{"compound": "3C-SiC", "system": "Cd_C defect, charge +1, 3 unpaired electrons, no free-carrier scattering", "method": "HSE06 (partly with r2SCAN force constants) + T-matrix and Boltzmann transport", "remark": "the same calculation in r2SCAN missed its lab check on dopants that give free carriers; the defect's scattering is probably a little low; leaves out scattering by the defect's spin or reorientation; may not be converged in the phonon mesh; from a small supercell, whose images affect the defect strongly", "lattice thermal conductivity at 300 K (1e17 defects/cm³) [W/(m K)]": 538, "lattice thermal conductivity at 300 K (1e18 defects/cm³) [W/(m K)]": 521, "lattice thermal conductivity at 300 K (1e19 defects/cm³) [W/(m K)]": 421, "lattice thermal conductivity at 300 K (1e20 defects/cm³) [W/(m K)]": 185}